Simulation summary

DFT-PBEsol run on tetragonal ZrO2, +3.6% isotropic strain within the (001) plane finished: lowest zone-centre optic mode frequency (negative when imaginary) = -59.63 cm^-1
PET-OMAD-S (machine-learned potential) run on Ga2PAs (space group P-4m2) (remark: without LO-TO splitting) finished: ω_max(Γ) = 352 cm^-1